Calculated properties

When ScTaO₄ in Pmn2₁, #31 is calculated with r²SCAN+rVV10 (remark: doubtful: it includes the strain energy of another functional's geometry), the ΔH_f is -3.3 eV per atom. When BaIr₂In₅ in Immm, #71 is calculated with r²SCAN+rVV10+SOC (remark: doubtful: it includes the strain energy of another functional's geometry), the ΔH_f is -0.4 eV per atom. We ran optPBE-vdW on Fe₅Pt₄Ni in Pmmm, #47 (remark: doubtful: it includes the strain energy of another functional's geometry) and found that its ΔH_f is -0.2 eV per atom. We ran r2SCAN on Na₄Cd₄P₂BiSb in Pm, #6 and found that its ΔH_f is -0.4 eV per atom. When ZrSnO₄ in I4₁/a, #88 is calculated with r2SCAN, the ΔH_f is -2.7 eV per atom. When Mg₃RhAg₂ in P-3m1, #164 is calculated with r2SCAN, the ΔH_f is -0.3 eV per atom. When Ni₂Zn₂Ge in P-3m1, #164 is calculated with r²SCAN+rVV10 (remark: doubtful: it includes the strain energy of another functional's geometry), the ΔH_f is -0.2 eV per atom. When CsRb3Cd2Sn2 in Pm is calculated with r²SCAN+rVV10 (remark: doubtful: it includes the strain energy of another functional's geometry), the ΔH_f is -0.3 eV per atom. We ran LAK on TaIrCuNi₃ in R3m, #160 (remark: doubtful: it includes the strain energy of another functional's geometry) and found that its ΔH_f is -0.2 eV per atom. We ran HSE06 on Hf2CrB6 in P6/mmm (remark: doubtful: it includes the strain energy of another functional's geometry) and found that its ΔH_f is -0.7 eV per atom. We ran PBEsol on ordered Hg₀.₂Zn₀.₈S₀.₆Te₀.₄ in Cm, #8 and found that its ΔH_f is -0.5 eV per atom. We ran SCAN+rVV10 on ordered Y₃Ag₂Al₀.₅Ga₀.₅ in I4/mmm, #139 (remark: doubtful: it includes the strain energy of another functional's geometry) and found that its ΔH_f is -0.5 eV per atom. When V2Pd3Au3 in Fmmm is calculated with OFR2 (remark: doubtful: it includes the strain energy of another functional's geometry), the ΔH_f is -0.1 eV per atom. We ran HSE06 on Zr₆B₃N₂ in C2/m, #12 (remark: doubtful: it includes the strain energy of another functional's geometry) and found that its ΔH_f is -1.1 eV per atom. We ran r²SCAN+rVV10 on ordered LaFeSi₀.₇₅Ge₁.₂₅ in Cm, #8 (remark: doubtful: it includes the strain energy of another functional's geometry) and found that its ΔH_f is -0.5 eV per atom. When a freestanding sheet of ScSbSeTe₂ in C2/m, #12 (1-layer-thick film) is calculated with rVV10, the ΔH_f is -0.7 eV per atom. When a freestanding sheet of ordered W₀.₄Mo₀.₆S₁.₈Se₀.₂ in Cm, #8 (1-layer-thick film) is calculated with r2SCAN (remark: doubtful: it includes the strain energy of another functional's geometry), the ΔH_f is -0.9 eV per atom. When SnBi₄S₇ in Cm, #8 is calculated with PBEsol, the ΔH_f is -0.4 eV per atom. We ran rVV10 on FeCoNi₃Pt₃ in C2/m, #12 (remark: doubtful: it includes the strain energy of another functional's geometry) and found that its ΔH_f is -0.1 eV per atom. When Y₅AuCu₄ in P4/mmm, #123 is calculated with HSE06 (remark: doubtful: it includes the strain energy of another functional's geometry), the ΔH_f is -0.4 eV per atom. We ran PBEsol on Cs2Pt3Te4 in Fmmm and found that its ΔH_f is -0.6 eV per atom. We ran r2SCAN on a sheet of Ti2PS2 in R-3m (1 layer) (remark: doubtful: it includes the strain energy of another functional's geometry) and found that its ΔH_f is -1.4 eV per atom. We ran PBEsol on Hf₇ZrC₃N₅ in P3m1, #156 and found that its ΔH_f is -1.4 eV per atom. We ran MACE-MPA-0 (machine-learned potential) on Cr2Rh5 in C2/c and found that its ΔH_f is -0.1 eV per atom. We ran HSE06 on Cs4BaCaCl4IBr3 in Amm2 and found that its ΔH_f is -2.2 eV per atom. When Sc₃Pt₂Ag₃ in P-62m, #189 is calculated with AM05 (remark: doubtful: it includes the strain energy of another functional's geometry), the ΔH_f is -0.7 eV per atom. When TiPt₈ in I4/mmm, #139 is calculated with HSE06 (remark: doubtful: it includes the strain energy of another functional's geometry), the ΔH_f is -0.5 eV per atom. When a freestanding sheet of WMo₃ReS₁₀ in Cm, #8 (1-layer-thick film) is calculated with r²SCAN+D3(BJ), the ΔH_f is -0.8 eV per atom. We ran SCAN+rVV10 on KVCl₆ in F-43m, #216 (remark: doubtful: it includes the strain energy of another functional's geometry) and found that its ΔH_f is -1.5 eV per atom. When a freestanding sheet of Bi₂SbGaTe₆ in Pm, #6 (1-layer-thick film) is calculated with MS-B86bl (remark: doubtful: it includes the strain energy of another functional's geometry), the ΔH_f is -0.2 eV per atom. When La₂Au₂Ga in P4/mbm, #127 is calculated with HSE06 (remark: doubtful: it includes the strain energy of another functional's geometry), the ΔH_f is -0.8 eV per atom. When CoNi₅ in Cmmm, #65 is calculated with SevenNet-0 (machine-learned potential), the ΔH_f is 0.0 eV per atom.